Simulation summary

compound  space group  case  functional  mean atomic volume [Å³/atom]
ordered Hf0.5Ti0.5O2  No. 8  -1% axial strain in the [010] direction  PET-OMat-S (machine-learned potential)  13